First-principles data

A Cl atom (in Cl3Zr; bonded to Zr, and to Hf of the surface) of the adsorbed product of the step O-H* + ZrCl4 → O-ZrCl3* + HCl on amorphous HfO2 with 6.7 OH per nm² (coverage 0.84 per nm²) was studied in r²SCAN+rVV10 (remark: one small patch, and a learned potential made the glass; the product may have lower forms), where its interatomic distance between bonded Cl and Zr atoms equals 2.50 Å, its chlorine–hafnium bond distance to the surface equals 2.86 Å and its perpendicular height above the outermost heavy atom of the adsorbate-free substrate equals -0.6 Å.
A Cl atom (in Cl2Zr; bonded to Zr) of the adsorbed product of the step O-H* + O-ZrCl3* → (O)2ZrCl2* + HCl (earlier: ZrCl4 binds at O-H and loses Cl as HCl) on InGaZnO₄ (amorphous, 6.9 surface OH per nm²) (areal coverage of 0.86 per square nanometer) was studied in r²SCAN+rVV10 (remark: one small patch, and a learned potential made the glass; the surface is metastable, as it has a lower form; the product may have lower forms), where its interatomic distance between bonded Cl and Zr atoms equals 2.38 Å and its perpendicular height above the outermost heavy atom of the adsorbate-free substrate equals 2.7 Å.